DFT results

amorphous InGaZnO4 quenched at 270 K/ps, O atom (neighbours Zn at 1.90 Å (which has 4 O), Zn at 2.00 Å (4 O), Zn at 2.02 Å (5 O), Zn at 2.10 Å (4 O); 2.6 Å from the defect) at interstitial H (charge -1; as H on metal; nearest metals Zn at 1.7 Å, Zn at 1.7 Å, Zn at 2.4 Å, Zn at 2.5 Å and Zn at 3.0 Å) | r²SCAN (remark: not checked against measurements; a learned potential made the glass; usually not the lowest form at this charge; without the cell's charged background, about 0.2 eV higher per unit of positive charge; with the core hole its sign may differ) | O 1s BE shift (initial state only) vs. mean O BE of the defect-free film: -0.77 eV | initial-state O 1s core-level binding energy shift relative to the same atom in the defect-free structure: -1.21 eV